Formula, Space group, Theory, Result
SrCaB5O9Cl·H2O, P1, DFT-r2SCAN, bulk modulus K 85 GPa
GaHf3N2, P-6m2, DFT-r2SCAN, cell volume per atom 14.1 Å^3/atom